formula  space group  system  theory  E_strain [meV per atom]  average in-plane stress (tensile positive) [GPa]
Ti4C3N  Pm-3m, No. 221  biaxial ε_∥ = -1.6%, (001) plane  PET-MAD-S 1.6 (machine-learned potential)  10.30  -10.58